At the DFT (r2SCAN) level, CoRh2IrZr4 in Pm, No. 6 shows an average distance d_avg from Ir to the 11 nearest atoms of 2.872 Å.